When Hf on Si's site near the interface of SiO2 on Si3N4 (1.3 Å into the amorphous SiO2 from interface 2, at a site bonded to 1 N + 3 O) is calculated with HSE06 (remark: one site in one model; shallow levels aren't counted), the equilibrium charge state over the entire bandgap of amorphous Si3N4 is 0.00 e.